{"formula": "fcc Ni", "case": "palladium-vacancy complex, in the lowest form on its migration path", "xc": "GGA-PBEsol", "local magnetic moment on the solute atom [μB]": 0.2, "difference in total spin moment between the defective and perfect supercells, M(defect) − M(perfect) [μB]": -0.6}